[DFT (r2SCAN)] BeK2P2Rb2 (space group R3m): hole mass (harmonic mean over directions) = 2.310 m_e, highest zone-centre vibration of the computed cell = 867.4 cm⁻¹, energy of mixing from Rb4BeP2 and K4BeP2 in the R-3m structure = 7.098 meV/atom
[DFT (r2SCAN)] AgF6GeTl (space group P312): formation energy = -2.23 eV per atom
[DFT (r2SCAN)] MgO2Zn (space group Pmmn), biaxially strained by +3% in the (100) plane: mean lattice thermal conductivity at 300 K = 8.256 W/(m K), mean lattice thermal conductivity at 300 K with a single isotope of each element = 8.347 W/(m K)
[DFT (r2SCAN)] K3RbGe2As4 (space group Cm) (remark: doubtful): mean electronic relative permittivity = 6.034, long-wavelength refractive index (mean over directions) = 2.456
[hybrid DFT (HSE06)] As5Ga4In2P (space group Pmm2): volume = 24.2 Å³ per atom
[DFT (PBEsol)] GeC2N4 (space group Pn-3m), on the lattice of SiC2N4 (remark: without LO-TO splitting): highest zone-center phonon frequency = 2618 cm⁻¹
[r²SCAN+D3(BJ)-ATM] BiCs2Li2Rb2Sb (space group Pm): mean electron effective mass = 0.19 electron masses
[MEAM (force field)] L12 Pt3V (remark: without LO-TO splitting): highest zone-center phonon frequency = 237 cm⁻¹